Simulation summary

4H-SiC, C_{Si}–F_{C} complex, 4H polytype, charge +3, Cs symmetry, local vibrational mode: the highest of 2
functional: HSE06 at r2SCAN's lattice
harmonic vibrational frequency: 1051 cm⁻¹

single B atom adsorbed on Ru(0001)
functional: r2SCAN+rVV10
remark: this method missed its lab check on barriers
lowest hopping diffusion barrier: 0.526 eV